Crystal  Symmetry  Case  Functional  Remark  Result
OsO4 + HF → OsO3(OH)F (addition, gas phase)  -  -  transition-state theory with Eckart tunneling on PW6B95-D3(BJ)//ωB97X-D3(BJ)  not checked against measurements; may be far slower at low pressure  log10 of the high-pressure-limit rate constant (cm³ molecule⁻¹ s⁻¹) at 100 °C -25.0; log10 of the high-pressure-limit rate constant (cm³ molecule⁻¹ s⁻¹) at 200 °C -22.4; log10 of the high-pressure-limit rate constant (cm³ molecule⁻¹ s⁻¹) at 300 °C -20.6; log10 of the high-pressure-limit rate constant (cm³ molecule⁻¹ s⁻¹) at 400 °C -19.4
amorphous In-Zn-O with In:Zn = 1:1  -  O atom (bonded to 2 In and 2 Zn; 3.00 Å from the defect) at an O vacancy with one H 3.6 Å away (charge -1; as H on metal; the missing O was bonded to 1 In and 3 Zn; the metals nearest to the vacant site are In at 2.0 Å, Zn at 2.1 Å, In at 2.4 Å, In at 2.6 Å and Zn at 3.1 Å)  HSE06 on r2SCAN geometries  such values missed their lab check; a learned potential made the glass; it may ionize in a larger cell; metals trap two of the electrons, and in HSE06 such forms are almost never as stable as charge +1  electric quadrupole coupling constant C_Q of the O-17 nucleus 1.58 MHz
amorphous In-Zn-O with In:Zn = 1:5  -  O atom (bonded to 1 In and 3 Zn; 2.59 Å from the defect) at interstitial H (charge -1; as H on metal; nearest metals In at 1.8 Å, Zn at 1.8 Å, Zn at 2.8 Å, Zn at 2.9 Å and Zn at 3.0 Å)  r2SCAN  such values missed their lab check; a learned potential made the glass; usually not the lowest form at this charge  electric quadrupole coupling constant C_Q of the O-17 nucleus -1.99 MHz; asymmetry parameter of the nuclear quadrupole interaction 0.75
VN  #187  zinc diffusing by the vacancy mechanism, substituting for V, as a complex with a vacant V site  optB86b-vdW on r2SCAN geometries  the same calculation in r2SCAN missed its lab check; a structure wasn't relaxed in its final electronic state  E_a for diffusion at constant c_v 2.15 eV